Calculated properties

r2SCAN meta-GGA run on Y4Al2S (C2/m) finished: K_0 = 66 GPa